Computed values

r²SCAN run on Ag3 Ca3 In8 (#71) finished: average Ca Bader charge = 1.38 e, average Ag Bader charge = -0.43 e, average In Bader charge = -0.36 e
r²SCAN run on La5 Ni2 Te1 (#140) finished: plasma frequency ωp = 2.10 eV, RMS Fermi velocity = 2.35 ×10⁵ m/s, product of electrical resistivity ρ and carrier mean free path λ = 28.5 ×10⁻¹⁶ Ω m², lowest free-carrier plasma energy = 2.03 eV, ħω_p (max) = 2.14 eV, best-axis ρλ = 27.6 ×10⁻¹⁶ Ω m²